Calculated properties

tantalum vanadium carbide TaV5C4 in C2/m, #12
functional: r2SCAN
energy of formation: -0.53 eV/atom

spinel MgCr2O4
functional: r2SCAN+U, with HSE06's ε∞
highest vibration at Γ, with the longitudinal shift: 741 cm⁻¹
width of negative permittivity between 770 and 1250 cm⁻¹: 0 cm⁻¹

γ-NaBH4
functional: Boltzmann equation in r2SCAN
mean width of the phonons, as a share of their frequency, in r2SCAN at 300 K: 44.9 %

Ag2GeS3 in Cc, #9
functional: r2SCAN
density: 4.79 g/cm³
energy above competing phases: 7 meV/atom
cohesive energy: 3.37 eV/atom
experimental value: Ag2GeS3 (orthorhombic, Cmc21): density 4.82 g/cm³ (experimental)

zinc tungsten nitride ZnWN2 in P63/mmc, #194
functional: r2SCAN
lattice thermal conductivity in its best direction at 300 K by the Boltzmann equation in r2SCAN: 22.28 W/(m K)

silver magnesium gallium telluride AgMg2GaTe4 in I-42m, #121
functional: a learned potential, quasi-harmonic to first order, on a structure that the potential relaxed and DFT didn't
thermal expansion along c at 300 K by a learned potential: -0.4 10⁻⁶/K

scandium hafnium nitride ScHf3N2 in P-3m1, #164, (10-11)-oriented surface
functional: r2SCAN
surface energy: 1.92 J/m2

Ca-Ag-Zn compound CaAg2Zn3 in P6/mmm, #191, (20-21)-oriented surface
functional: r2SCAN
surface energy: 0.99 J/m2

Na4MgSi2Se6 in C2, #5
functional: r2SCAN
lattice thermal conductivity in its best direction at 300 K by the Boltzmann equation in r2SCAN: 1.35 W/(m K)

Ca2RuGe2 in C2/m
functional: r2SCAN
bulk modulus: 65 GPa

Sb3Se4 in C2/m, #12
functional: r2SCAN+rVV10
shear modulus: 13 GPa
Young's modulus: 33 GPa

CuBSeS in Cc, #9, temperature: 600, bands: hse06, carriers: holes, doping: 19
functional: r2SCAN's bands fitted to HSE06's (with spin-orbit coupling)
band gap of the bands used, in HSE06 with spin-orbit coupling: 2.36 eV